Computed values

crystal & symmetry & case & method & remark & result \\
\hline
ordered W$_{0.8}$Mo$_{0.2}$N & Amm2 & -1% uniaxial strain parallel to [010] & CHGNet 0.3.0 (machine-learned potential) & - & E$_{strain}$ 0.635 meV/atom; uniaxial stress (tension positive) -2.024 GPa \\
LaCrGe$_{3}$ & P6$_{3}$/mmc & under biaxial strain of -3% in the (0001) plane & r2SCAN+rVV10 & doubtful & E$_{strain}$ 30.07 meV/atom; average in-plane stress (tensile positive) -8.869 GPa \\
BaSrZr2O6 & P4/mmm & +2.4% biaxial strain in the (001) plane & PET-OMat-S+D3(BJ) (machine-learned potential) & - & E$_{strain}$ 17.04 meV/atom; average in-plane stress (tensile positive) 7.398 GPa \\
β-trigermanium tetranitride & P6$_{3}$/m & under biaxial strain of -0.5% in the (0001) plane & SevenNet-0 (machine-learned potential) & - & E$_{strain}$ 0.668 meV/atom; average in-plane stress (tensile positive) -1.698 GPa \\
Pb2GeS3 & P-3m1 & +1.2% biaxial strain in the (0001) plane & DFT-PBEsol & - & E$_{strain}$ 1.788 meV/atom; average in-plane stress (tensile positive) 1.048 GPa \\
As2O5 & Fdd2 & +1.2% biaxial strain in the (100) plane & DFT-PBEsol & - & E$_{strain}$ 0.305 meV/atom; average in-plane stress (tensile positive) 0.501 GPa \\
β-TaNO & P21/c & -2.4% uniaxial strain along [001] & DFT-PBE & - & E$_{strain}$ 8.053 meV/atom; uniaxial stress (tension positive) -9.598 GPa \\
Mg$_{2}$ZnO$_{3}$ & P$\bar{6}$m2 & -1.2% uniaxial strain parallel to [1$\bar{1}$00] & rigid-ion Morse (force field) & - & E$_{strain}$ 0.256 meV/atom; uniaxial stress (tension positive) -0.588 GPa \\
ordered Na$_{0.5}$Li$_{0.5}$Ta$_{0.5}$Nb$_{0.5}$O$_{3}$ & R3 & under biaxial strain of -2.4% in the (0001) plane & PET-OMAD-S+D3(BJ) (machine-learned potential) & - & E$_{strain}$ 9.432 meV/atom; average in-plane stress (tensile positive) -5.936 GPa \\
Ni$_{6}$GeSi$_{5}$ & Pmm2 & under biaxial strain of -1.2% in the (001) plane & GFN1-xTB (tight binding) & doubtful: it relaxed to a cell whose proportions differ from the given one's by over 8% & E$_{strain}$ 1.161 meV/atom; average in-plane stress (tensile positive) -1.430 GPa \\
TiZrS4 & P3m1 & -0.75% uniaxial strain along [11-20] & PET-MAD-S 1.6+D3(BJ) (machine-learned potential) & - & E$_{strain}$ 0.468 meV/atom; uniaxial stress (tension positive) -0.965 GPa \\
LiH & Fm-3m & +3% uniaxial strain along [110] & DFT (r2SCAN) & - & E$_{strain}$ 2.058 meV/atom; uniaxial stress (tension positive) 2.657 GPa \\
SnSiO4 & Cmmm & +1.8% shear strain between [100] and [001] & rigid-ion Morse (force field) & - & E$_{strain}$ 2.597 meV/atom; shear stress 4.582 GPa \\
ordered W$_{0.5}$Mo$_{0.5}$S$_{2}$ & R3m & under uniaxial strain of +3% in the [11$\bar{2}$0] direction, other dimensions fixed & SevenNet-l3i5+D3(BJ) (machine-learned potential) & - & E$_{strain}$ 8.900 meV/atom; uniaxial stress (tension positive) 5.410 GPa \\
Pb2ZrTiO6 & I4mm & +1.5% biaxial strain in the (001) plane & PET-OMat-S (machine-learned potential) & - & E$_{strain}$ 2.742 meV/atom; average in-plane stress (tensile positive) 2.302 GPa \\
RbLaTiO$_{4}$ & I4mm & under biaxial strain of -0.8% in the (100) plane & CHGNet 0.3.0 (machine-learned potential) & - & E$_{strain}$ 0.791 meV/atom; average in-plane stress (tensile positive) -0.907 GPa \\